{"compound": "β-Si3N4", "space_group": "P6_3/m, no. 176", "system": "oxygen–oxygen defect pair (O_i–O_i), charge -1, spin 1/2, about C1 symmetry, nucleus: N with 3 Si at 1.68 to 1.73 Å, 2.39 Å from the atom with the most spin", "method": "hybrid DFT (HSE06)", "principal component of A(¹⁴N) with the smallest absolute value [MHz]": 15.1, "¹⁴N principal hyperfine coupling constant (middle by magnitude) [MHz]": 15.2, "largest-magnitude principal component of the nitrogen-14 hyperfine interaction [MHz]": 26.4, "core-polarization contribution to the ¹⁴N isotropic hyperfine coupling constant [MHz]": -3.29}